Na₂TaNbO₆ (P4/mmm, no. 123) / RPBE / min. optical phonon freq. at Γ (imag. as negative): -188.3 cm^-1
ScInN₂ (R3̄m, no. 166), at 2 GPa / DFT (PBE) (remark: without LO-TO splitting) / highest phonon wavenumber at q = 0 (without LO–TO splitting): 571 cm^-1
Sm3Fe2Co9C4 (P6/mmm) / DFT (PBE) / formation enthalpy: -0.1 eV/atom
K₂AgRuF₆ (Fm3̄m, no. 225) / DFT (PBEsol) / net spin moment: 0.1 Bohr magnetons per atom